r²SCAN predicts that Tc₃NaAs₂ (space group No. 191) has a mean atomic volume of 18 Å³ per atom.
r2SCAN+rVV10 predicts that Cr5S8 (space group C2/m) has a mean atomic volume of 17 Å³ per atom.